First-principles data

When Zr2Au [I4/mmm] is calculated with LDA, the DOS near E_F (about ±0.2 eV) is 0.537 states/eV per atom and the avg. Fermi velocity v_F is 4.176 10⁵ m/s.

When PtNiSi2 [Pmn21] is calculated with WC, the DOS near E_F (about ±0.2 eV) is 0.258 states/eV per atom.

We ran LDA on a two-dimensional (2D) nanosheet of manganese iron oxide Mn₂FeO₆ [Cmce, no. 64] (2 monolayers) (remark: not the ground state) and found that its DOS near E_F (about ±0.2 eV) is 0.683 states/eV per atom, its spin polarization near the Fermi level is -98.76 % and its max. atomic spin moment m_s is 2.720 Bohr magnetons.

We ran PBEsol on the cadmium tin telluride CdSnTe₃ [R3m, no. 160] and found that its DOS near E_F (about ±0.2 eV) is 0.574 states/eV per atom.

We ran PBE on hcp Ag [P6₃/mmc, no. 194] and found that its DOS near E_F (about ±0.2 eV) is 0.294 states/eV per atom and its avg. Fermi velocity v_F is 13.08 10⁵ m/s.

We ran r²SCAN+D3(BJ)-ATM on a (001)-oriented surface of ordered Hf₀.₅Ti₀.₅N [Pmmn, no. 59] (10.5 Å slab) and found that its DOS near E_F (about ±0.2 eV) is 0.395 states/eV per atom.

When ordered W₀.₅Mo₀.₅N [P3̄m1, no. 164] is calculated with PBEsol, the DOS near E_F (about ±0.2 eV) is 0.434 states/eV per atom and the avg. Fermi velocity v_F is 7.478 10⁵ m/s.

We ran PBEsol on a (010)-oriented surface of Fe-Pd-Ni compound FePdNi [Imm2, no. 44] (8.8 Å slab) and found that its DOS near E_F (about ±0.2 eV) is 1.069 states/eV per atom, its spin polarization near the Fermi level is -67.47 % and its max. atomic spin moment m_s is 3.042 Bohr magnetons.

When the (100) surface of TiNbGe2Si2 [C2] (8.5 Å film) is calculated with PBE (remark: doubtful: the k-mesh, or the interpolation on it, may be too coarse), the DOS near E_F (about ±0.2 eV) is 0.586 states/eV per atom.

We ran PBEsol on a (100)-oriented surface of α-Pt₂Si (9.9 Å slab) (remark: doubtful) and found that its DOS near E_F (about ±0.2 eV) is 0.443 states/eV per atom.

When a (111)-oriented surface of Al-Ag compound Al₃Ag [Pm3̄m, no. 221] (4.7 Å slab) is calculated with WC (remark: doubtful), the DOS near E_F (about ±0.2 eV) is 0.680 states/eV per atom.

When the (010) surface of BaSrCuO3 [Imm2] (4.0 Å film) is calculated with PBE, the DOS near E_F (about ±0.2 eV) is 0.739 states/eV per atom.

We ran PBE on the Ti-Ag compound TiAg [P4/nmm, no. 129] and found that its DOS near E_F (about ±0.2 eV) is 0.465 states/eV per atom.

When a thin (010)-oriented layer of calcium silver silicide Ca₂AgSi (thickness t ≈ 8 Å (ordered-cell indices), Au substitution at the outermost Ag sites) is calculated with LDA, the DOS near E_F (about ±0.2 eV) is 0.491 states/eV per atom.

We ran LDA on a (111)-oriented surface of Pt-Cd compound Pt₃Cd [Pm3̄m, no. 221] (11.5 Å slab) and found that its DOS near E_F (about ±0.2 eV) is 1.014 states/eV per atom.

We ran LDA (VWN) on a two-dimensional (2D) nanosheet of tantalum tungsten sulfide TaWS₄ [Pmma, no. 51] (2 monolayers) and found that its DOS near E_F (about ±0.2 eV) is 0.436 states/eV per atom.